Simulation summary

crystal & symmetry & system & functional & remark & result \\
\hline
SiO* → O* + Si* step on silicon-terminated CoSi$_2$(111) & - & - & rev-vdW-DF2 & this method missed its lab check & intrinsic activation energy of the surface step, from the adsorbed reactant 1.05 eV; TS energy vs. gas-phase reactant -1.38 eV \\
the gas-phase silylation Ru(CH3)Cp(CO)2 + Si2H6 → Ru(SiH3)Cp(CO)2 + SiH3CH3 & - & - & r2SCAN-D4//ωB97X-D3(BJ) & not checked against measurements; part of the path wasn't followed, so the barrier may be higher & activation enthalpy at 298 K relative to the separated reactants on the singlet surface 134.7 kJ/mol \\
non-crystalline Hf$_2$Si$_2$O$_5$N$_2$ & - & reaction Hf-N + NH3 → Hf-NH2 + H-N of one molecule with one Hf-N bond, averaged over 3 representative bonds & r2SCAN on r2SCAN+rVV10 geometries & the same calculation in r2SCAN+rVV10 missed its lab check on reaction energies; a learned potential made the glass; the search is unsure in glasses with a metal; at some sites the attacked bond doesn't fully break; at some sites it includes a lasting rearrangement of the glass & ΔE$_r$ with respect to the isolated gas molecule and the empty glass host (exothermic if < 0) 0.70 eV \\
N on O's site in amorphous In-Zn oxide (In:Zn = 2:1) & - & at an O site originally bonded to Zn at 2.09 Å, In at 2.15 Å, In at 2.17 Å, In at 2.21 Å, Fermi level at the conduction band minimum, against ½N2 and ½O2 & HSE06 (relaxed in HSE06) & a learned potential made the glass; not checked against measurements, and a related check on crystals missed; one site in one model; the glass itself moved as HSE06 relaxed it & energy required to form the defect in charge state +1 4.78 eV; energy required to form the defect in charge state 0 4.71 eV; energy required to form the defect in charge state -1 4.32 eV \\
interstitial hydrogen in amorphous indium gallium zinc oxide (In:Ga:Zn = 2:1:3) & - & S5 (162-atom structural model) & DFT-r2SCAN & a learned potential made the glass; the activation energy is too high, to judge by measurements & macroscopic migration barrier, highest saddle on the easiest long-range path minus deepest-site energy, q = +1 1.49 eV \\
clean RuAl(110) surface & - & surface Ru atom (bonded to 6 Al and 4 Ru, and to Cl and Al of the adsorbate; 0.1 Å above the adsorbate-free surface's top heavy atom; one of 2 alike) beside intact adsorbed AlCl3, coverage = 1.00/nm2 & RPBE ΔSCF on r2SCAN+rVV10 geometries & its lab check passed, but had no case like this; at best metastable, as a reacted form is lower & Ru 3d5/2 core-level shift with respect to the substrate line 0.12 eV \\
free pair of neutral beryllium and cobalt atoms & - & lowest unrestricted SCF solution located & scalar-relativistic r2SCAN & - & net number of unpaired electrons at 0.35 Å 1; net number of unpaired electrons at 0.4 Å 1; net number of unpaired electrons at 0.45 Å 1; net number of unpaired electrons at 0.5 Å 1; net number of unpaired electrons at 0.6 Å 1; net number of unpaired electrons at 0.7 Å 1 \\
amorphous SiO2 & - & one CH4 molecule, at one cell's bottleneck, in a ring of 8 Si and 8 O atoms, centred 2.02 Å from the nearest atom of the undisturbed glass, closest contact H to O 2.14 Å & PBE0-D3(BJ) on r2SCAN+rVV10 geometries & not checked against measurements; a learned potential made the glass & overall permeation barrier along the optimal minimum-energy path (MEP) through the glass, referenced to the isolated gas species 1.43 eV; overall diffusion barrier along the optimal minimum-energy path (MEP) through the glass, referenced to the lowest-energy site 1.77 eV \\
gaseous CuF(vtms) & - & name: fluoro(vinyltrimethylsilane)copper & ωB97M-V//ωB97X-D3(BJ) & - & weight of Cu-centered 3d orbitals in the vertical-ionization hole orbital 67 %; weight of F-centered 2p orbitals in the vertical-ionization hole orbital 14 %; weight of Cu-centered 4s orbitals in the vertical-ionization hole orbital 11 %; weight of C-centered 2p orbitals in the vertical-ionization hole orbital 5 %; root-mean-square (RMS) radius of the orbital from which the electron is removed in vertical ionization 1.2 Å \\
bare Ru(0001) slab & - & reaction CoCp(CO)2 → C7H4CoO2* + H* (by C-H scission; CoCp(CO)2 = dicarbonyl(cyclopentadienyl)cobalt) at a full inhibitor layer of (dimethylamino)trimethylsilane (bound by SiMe3(NMe2) → SiC5H14N* + ½ H2; 1.9 per nm²), slab cell with a surface area of 1.57 nm² & r2SCAN+rVV10 & the inhibitors move aside, over an unknown barrier & net Bader charge of the reacting Ru atom at the TS 0.08 e; net Bader charge of the reacting C atom at the TS -0.27 e; net Bader charge of the reacting H atom at the TS 0.00 e \\
amorphous In-Ga-Zn oxide (In:Ga:Zn = 2:1:1) & - & In atom (neighbours O at 2.03, 2.17, 2.18, 2.18 and 2.20 Å; nearest metal Zn at 2.77 Å; 2.17 Å from the defect) at an O vacancy (charge +1; the missing O was bonded to 1 In, 1 Ga and 1 Zn; nearest metals Zn at 1.7 Å, Ga at 2.0 Å, In at 2.2 Å, Ga at 2.8 Å and Zn at 3.5 Å) & LAK on r2SCAN geometries & a learned potential made the glass; it may ionize in a larger cell; this form is never the stable one in HSE06 & s-channel spin population in the atom's projector augmented-wave sphere 0.015 electrons; p-projected spin density integrated over the atomic PAW sphere 0.031 electrons; local d spin magnetization in the PAW sphere 0.015 electrons \\
aqueous Si-O scission with H$_3$PO$_4$ as the etching species (Si(OH)$_3$-OSiH$_3$ cluster for SiO$_2$) & - & 3 additional explicit H₂O, etchant at 1 mol L⁻¹, associative reaction path & PBE0-D3(BJ)/SMD//B3LYP-D4 & this method missed its lab check; the change with temperature is unreliable & log₁₀(k$_{TST}$/s⁻¹) per bond (80 °C, [etchant] = 1 M) 1.0; log₁₀(k$_{TST}$/s⁻¹) per bond (160 °C, [etchant] = 1 M) 1.1 \\
CH3Cl adsorbed on Al/Sc-terminated Al3Sc(111) & - & - & detailed balance with unit sticking on rev-vdW-DF2 & this method missed its lab check on binding energies & base-10 logarithm of the desorption rate constant in s⁻¹ at 200 °C 9.1; base-10 logarithm of the desorption rate constant in s⁻¹ at 300 °C 10.0; base-10 logarithm of the desorption rate constant in s⁻¹ at 400 °C 10.6 \\
free pair of neutral rubidium and tellurium atoms & - & lowest state found, a positive value means Te is the positive end of the dipole & scalar-relativistic r2SCAN & - & dipole moment at a separation of 1.3 Å -0.71 D; dipole moment at a separation of 1.4 Å -0.90 D; dipole moment at a separation of 1.5 Å -0.95 D; dipole moment at a separation of 1.6 Å -0.84 D; dipole moment at a separation of 1.8 Å -1.78 D; dipole moment at a separation of 2 Å -4.77 D \\
the gas-phase ion-pair formation e⁻ + 1,3-C4H6 → CH2CHCCH2⁺ + H⁻ + e⁻ & - & parent molecule: 1,3-butadiene & PBE0-D3(BJ)//ωB97X-D3(BJ) & not checked against measurements & 0 K thermochemical threshold energy 11.04 eV \\
free pair of neutral zirconium and molybdenum atoms & - & lowest unrestricted SCF solution located & scalar-relativistic r2SCAN & - & net number of unpaired electrons at 0.3 Å 0.00; net number of unpaired electrons at 0.35 Å 2; net number of unpaired electrons at 0.6 Å 0.00; net number of unpaired electrons at 0.7 Å 0.00; net number of unpaired electrons at 0.8 Å 0.00; net number of unpaired electrons at 0.9 Å 0.00 \\
Ce-doped polar orthorhombic ZrO$_2$ (Pca2₁) with Ce on 6.25% of cation sites & - & biaxially strained (-3%) (111) film, single Zr$_{30}$Ce$_2$O$_{64}$ SQS, coherent polarization reversal through the tetragonal structure & DFT (LDA) & the same calculation in r2SCAN+rVV10 missed its lab check; real films switch at far lower fields & ideal coercive field from the steepest point of the switching energy profile, forward 12.7 MV/cm; intrinsic E$_c$ from the steepest slope of the path (backward) 10.0 MV/cm \\
N$_2$(ads) on Si$_{0.5}$Ge$_{0.5}$(100)-(2×1)-H, with two H per dimer, one on each atom & - & molecularly adsorbed at 0.82 per nm² & r2SCAN+rVV10 & one random arrangement of the alloy & adsorbate net charge from Bader analysis -0.02 e; adsorption-induced vacuum level shift 0.02 eV \\
Al(C$_2$H$_5$)F$_2$ on the Al/Ni-terminated (110) surface of NiAl & - & - & RPBE//rev-vdW-DF2 & the same calculation in rev-vdW-DF2 missed its lab check on binding energies & adsorption Gibbs free energy ΔG$_{ads}$(T, p) at T = 200 °C and p = 10 Pa, harmonic approximation 0.42 eV; adsorption Gibbs free energy ΔG$_{ads}$(T, p) at T = 300 °C and p = 10 Pa, harmonic approximation 0.70 eV; adsorption Gibbs free energy ΔG$_{ads}$(T, p) at T = 400 °C and p = 10 Pa, harmonic approximation 0.97 eV \\
hydroxylated alpha-phase Al$_2$O$_3$ (0001) with 15.3 × 10¹⁴ bridging OH groups per cm² & - & Cl atom (in Cl3Ti; bonded to Ti; accepting an H bond from O; Cl-Ti 2.27 Å; one of 2 alike) of the adsorbed product of the step O-H* + TiCl4 → O-TiCl3* + HCl, coverage = 0.73/nm2 & r2SCAN on r2SCAN+rVV10 geometries & the product may have lower forms & Bader atomic charge q(Cl) in the electronic ground state -0.59 e; Q$_{Bader}$ of Cl (final state, incl. core-hole charge) 0.07 e; increase in the adsorbate's Bader electron population with the core hole (an overestimate of the charge transfer) 0.23; max–min spread in initial-state Cl 2p3/2 chemical shifts among like atoms 0.05 eV \\
NiSi & Pnma & free-standing 1.84 nm thick (010) film, 11 atomic layers, with 3.5 H atoms/nm² adsorbed in an ordered layer on the top face, 300 K, current along [001] & DFT-r2SCAN & not checked against measurements & Sharvin conductance per width G$_{Sh}$/W at a Fermi-level offset of -0.2 eV 8.20 G₀/nm; Sharvin conductance per width G$_{Sh}$/W at a Fermi-level offset of -0.1 eV 8.20 G₀/nm; Sharvin conductance per width G$_{Sh}$/W at a Fermi-level offset of +0.1 eV 7.57 G₀/nm; Sharvin conductance per width G$_{Sh}$/W at a Fermi-level offset of +0.2 eV 7.44 G₀/nm \\
polar orthorhombic (Pca21) HfO2 with Al on 6.25% of the cation sites, Ti on 3.12% of the cation sites and compensating vacancies on 1.56% of the O sites & - & stress-free, one quasi-random Hf29Al2TiO63 cell & DFT (LDA) & not checked against measurements; uncertain, as one strain is very soft & B$_H$ 222 GPa; Hill shear modulus, G$_H$ 99 GPa \\
amorphous InGaO_x (In/Ga = 1/1) & - & O atom (bonded to 4 In; 3.28 Å from the defect) at an O vacancy (charge 0; the missing O was bonded to 3 In; nearest metals In at 1.8 Å, In at 2.0 Å, In at 2.0 Å, Ga at 3.2 Å and In at 3.6 Å) & HSE06 on r2SCAN geometries & such values missed their lab check; a learned potential made the glass & NQCC C_Q for ¹⁷O 1.79 MHz \\
near-surface diffusion of H away from the bulk in Al/Ir-terminated IrAl(110) & - & θ_H = 9.8 nm⁻² (5 atoms/cell), least-bound atom, IS: lowest minimum at depth 2.15–4.3 Å, FS: lowest subsurface minimum at depth ≤ 2.15 Å, rest of the adlayer still adsorbed & RPBE on rescaled rev-vdW-DF2 geometries & not checked against measurements & overall electronic energy barrier (w/o ZPVE) 0.27 eV \\
bare Cu(111) slab & - & bis(cyclopentadienyl)cobalt adsorbed on a full inhibitor layer of acetylacetone (enol) (bound by Hacac → C5H7O2* + ½ H2; 2.7 per nm²), less one molecule per cell,, slab cell with a surface area of 1.48 nm² & r2SCAN+rVV10 & - & shortest adsorbate–surface C–Cu distance (C of the adsorbate, Cu of the surface) 2.64 Å; height of the precursor's Co relative to the undisturbed layer's topmost non-H atom 0.9 Å; total Bader charge of the adsorbed molecule 0.20 e \\
Si(111) surface with each topmost Si atom bonded to one H atom & - & etch step (*Si)GeH(OH)2 → *Si(OH) + GeH(OH)(g) (GeH(OH) leaving), 1.15 nm² slab model & r2SCAN+rVV10 & so low a frequency is only rough & lower bound for the imaginary wavenumber at the transition state 189 cm^-1 \\
aluminum nitride (AlN) & - & oxygen replacing nitrogen complexed with gallium replacing aluminum, lowest formation energy configuration for each q & DFT-r2SCAN & not checked against measurements & defect relaxation volume in charge state -1 at E$_F$ = E$_{VBM}$ 6.5 Å³; relaxation volume in charge state -1 with the Fermi level at the conduction band minimum -0.3 Å³; sensitivity of the defect formation energy to biaxial tensile strain in the (001) plane, charge state -1, electron chemical potential at the VBM -202 meV/%; strain derivative of the defect formation energy for uniaxial stress along [100] (tensile strain positive), charge state -1, E$_F$ at the VBM, minimum over defect orientations -90 meV/%; upper limit over orientations of the formation energy vs. tensile strain slope, uniaxial stress along [100], charge -1, Fermi energy at the valence band edge -37 meV/% \\
bare Mo(110) & - & reaction Mo(MeCp)(CO)2(NO) → O* + C8H7MoNO2* (Mo(MeCp)(CO)2(NO) = dicarbonyl(methylcyclopentadienyl)(nitrosyl)molybdenum) at a full inhibitor layer of acetylacetone (enol) (bound by Hacac → C5H7O2* + ½ H2; 3.3 per nm²), 1.54 nm² cell, gas at 10 Pa & transition-state theory on rev-vdW-DF2//r2SCAN+rVV10 & not checked against measurements; a higher saddle may lie on the way; a spectator ligand has slipped on or left its metal; the inhibitors move aside, over an unknown barrier; with estimated vibrations & log10 of the net rate per site in s⁻¹ at 150 °C, for this reaction in the absence of competing ones -26.8; log10 of the net rate per site in s⁻¹ at 250 °C, for this reaction in the absence of competing ones -22.5; log10 of the net rate per site in s⁻¹ at 350 °C, for this reaction in the absence of competing ones -19.6 \\
amorphous InGaZnO4 of low density (5.24 g/cm³) & - & In atom (neighbours O at 2.04, 2.04, 2.05 and 2.10 Å; nearest metal Ga at 3.04 Å), defect-free, quenched sample 8 & r2SCAN ΔSCF & not checked against measurements; a learned potential made the glass & In 3d XPS binding energy shift vs. the mean over In atoms in the defect-free film 0.01 eV \\
amorphous Si$_{40}$O$_{70}$ (SiOₓ, x = 1.75) & - & reaction Si-O + NH3 → Si-NH2 + H-O of one molecule with one Si-O bond, site selected for a low-lying product state, Si–O distance 1.63 Å, first shell of 4 O for the attacked Si and 2 Si for the leaving O, Si–O–Si = 139° & r2SCAN+rVV10 & this method missed its lab check on reaction energies; the glass is a bond-switching model & reaction free energy (25 °C, 1 bar of each gas) 0.29 eV; reaction free energy (400 °C, 1 bar of each gas) 0.89 eV; reaction free energy (900 °C, 1 bar of each gas) 1.64 eV \\
F on O's site in amorphous In-Ga oxide (In:Ga = 1:2) & - & charge -1, as a fluoride ion, with two electrons trapped near it, with F bonded to Ga at 1.86 Å, Ga at 2.14 Å & DFT-r2SCAN & a learned potential made the glass & harmonic wavenumber of the highest localised defect vibration (host immobilised) 440 cm^-1; Bader charge on that F atom -0.79 e \\
gas-phase reaction SbH2Ph → SbH + C6H6 & - & - & r2SCAN-D4//PBE0-D3(BJ) & not checked against measurements; the products need a change of spin & one-step activation enthalpy at 298 K 128.6 kJ/mol \\